Crystal, Space group, System, Method, Remark, Result
ordered RuCoZnSi0.5Ge0.5, P-4m2, sheared by +6.75% between the [100] and [001] axes, PET-OMat-S (machine-learned potential), -, strain-induced change in total energy 14.29 meV per atom; stress in shear 5.527 GPa
FeCo3, P4/mmm, +2% biaxial (001) strain at constant perpendicular cell length, MACE-MPA-0 (machine-learned potential), doubtful: it relaxed to a cell whose proportions differ from the given one's by over 8%, strain-induced change in total energy 9.481 meV per atom; direction-averaged in-plane stress σip (positive for tension) 6.607 GPa